Simulation summary

r2SCAN, from the elastic constants gives CuGeAsSe [Pmn21] a longitudinal elastic wave velocity of the polycrystalline aggregate of 4.59 km/s, a S-wave velocity VS of the polycrystalline aggregate of 2.52 km/s and an elastic Debye temperature of 297 K.
r2SCAN, from the elastic constants gives ZrGeSb [P4/nmm] a longitudinal elastic wave velocity of the polycrystalline aggregate of 5.31 km/s, a S-wave velocity VS of the polycrystalline aggregate of 3.25 km/s and an elastic Debye temperature of 385 K.
r2SCAN, from the elastic constants gives Th (thorium) [Fm-3m] a longitudinal elastic wave velocity of the polycrystalline aggregate of 3.05 km/s, a S-wave velocity VS of the polycrystalline aggregate of 1.86 km/s and an elastic Debye temperature of 189 K. Measurements on Th (Fm-3m) find a longitudinal speed of sound of 2850 m/s (fcc), a transverse speed of sound of 1.56 km/s (polycrystal, 293 K) and a Debye temperature of 168 K (α, fcc).
r2SCAN, from the elastic constants predicts that Zn7CaBa8As8F8 [I-4m2] has a longitudinal elastic wave velocity of the polycrystalline aggregate of 4.03 km/s, a S-wave velocity VS of the polycrystalline aggregate of 2.27 km/s and an elastic Debye temperature of 266 K.
r2SCAN+rVV10, from the elastic constants predicts that SnCdCu2Te4 [I-42m] has a longitudinal elastic wave velocity of the polycrystalline aggregate of 3.61 km/s, a S-wave velocity VS of the polycrystalline aggregate of 1.83 km/s and an elastic Debye temperature of 195 K.
r2SCAN+rVV10, from the elastic constants predicts that Zn3Rh2Ba [Cmcm] has a longitudinal elastic wave velocity of the polycrystalline aggregate of 3.97 km/s, a S-wave velocity VS of the polycrystalline aggregate of 1.80 km/s and an elastic Debye temperature of 224 K.
r2SCAN, from the elastic constants gives HfAs2 [Pnma] a longitudinal elastic wave velocity of the polycrystalline aggregate of 4.89 km/s, a S-wave velocity VS of the polycrystalline aggregate of 2.89 km/s and an elastic Debye temperature of 358 K.